compound, system, functional, remark, result
interstitial Cl in the subsurface of Al-terminated θ-CuAl2(001), "1.4 × 10¹⁴ Cl atoms/cm², most stable position in the 2.15–4.3 Å depth range", rev-vdW-DF2, "metastable, as a structure with a displaced host atom lies lower", height of Cl above the clean surface's top atoms -3.93 Å; distance from Cl to the nearest Al 2.33 Å; Bader charge of Cl -1.16 e
Cl substituting for one Si atom in the outermost atomic layer of Si-terminated Mo3Si(110), Cl shifts off the site during geometry optimization, rev-vdW-DF2, -, height of Cl above the clean surface's top atoms 1.25 Å; displacement of Cl from the lattice site 1.69 Å; distance from Cl to the nearest Mo 2.50 Å; Bader charge of Cl -0.58 e; largest displacement of a host atom 0.15 Å
Cl substituting for one Si atom at a depth of 4.4 Å in Co/Si-terminated CoSi(100), -, rev-vdW-DF2, "run without spin, though it may be magnetic", height of Cl above the clean surface's top atoms -4.45 Å; displacement of Cl from the lattice site 0.21 Å; distance from Cl to the nearest Co 2.19 Å; Bader charge of Cl -0.51 e; largest displacement of a host atom 0.16 Å
substitutional Cl on one Si site 4.6 Å below the Si-terminated NiSi2(111) surface, -, rev-vdW-DF2, -, height of Cl above the clean surface's top atoms -4.03 Å; displacement of Cl from the lattice site 0.58 Å; distance from Cl to the nearest Ni 2.34 Å; distance from Cl to the nearest Si 2.61 Å; Bader charge of Cl -0.56 e; largest displacement of a host atom 0.20 Å